{"compound": "grain-boundary diffusion of P in the Σ9 (114)[1-10] symmetric tilt boundary of bcc Mo", "method": "RPBE", "remark": "the same calculation in r2SCAN missed its lab check", "energy of substitutional P relative to the lowest-energy P configuration there [eV]": 0.00, "excess energy of interstitial or interstitialcy P over the most favorable P state there [eV]": 0.12}
{"compound": "P diffusion along the coincidence interface of Rh(111) with β-Si3N4(0001)", "system": "matched at 25:3 surface cells, rotated by 30°, Si3N4 strained by 2% and 2%", "method": "RPBE", "remark": "the same calculation in r2SCAN missed its lab check; an idealized interface", "energy of substitutional P relative to the lowest-energy P configuration there [eV]": 0.00, "energy of substitutional P paired with an Rh-site vacancy, relative to the lowest-energy P state there [eV]": 0.84, "excess energy of interstitial or interstitialcy P over the most favorable P state there [eV]": 0.96}
{"compound": "P diffusion along the coincidence-site-lattice interface between Rh(111) and Al-terminated α-Al2O3(0001)", "system": "coincidence-site match of 3:1 surface cells, θ = 30°, Al2O3 strain -2.2%, -2.2%", "method": "r²SCAN", "remark": "this method missed its lab check; an idealized interface; the cell's two interfaces act on each other across the thin layer", "energy of substitutional P relative to the lowest-energy P configuration there [eV]": 0.00, "energy of substitutional P paired with an Rh-site vacancy, relative to the lowest-energy P state there [eV]": 0.66, "excess energy of interstitial or interstitialcy P over the most favorable P state there [eV]": 1.00}